Computed values

| Formula | Space group | Case | Theory | Remark | Ballistic conductance per width [G₀/nm] | Ballistic conductance per cross-sectional area [×10¹⁵ S/m²] | Ratio to the bulk's ballistic conductance per area | Ratio to the bulk's conductivity (at the same constant relaxation time) |
|---|---|---|---|---|---|---|---|---|
| niobium phosphide | I41md | freestanding 1.09-nm-thick (112)-oriented thin film, 10 atomic layers, unlike faces with the top one Nb-terminated, with 3.4 O atoms/nm² adsorbed in an ordered layer on the top face, 300 K, current along [1-10] | PBEsol on rescaled r2SCAN geometries | not checked against measurements | 2.05 | 0.147 | 2.04 | 0.663 |